Computed values

Compound; Symmetry; expt.; Method; Formation energy [eV per atom]
Ag3SnTe4; Pmn21; -; r2SCAN; -0.1
Ag2ZnGeSe3Te; Ama2; -; PET-OMAD-S (machine-learned potential); -0.2
In5SbS4Te5; P3m1; -; r2SCAN+D3(BJ); -0.5
gamma′-TiNi3; -; TiNi3 (P63/mmc): formation enthalpy -140.3 kJ/mol; PET-OMat-S (machine-learned potential); -0.5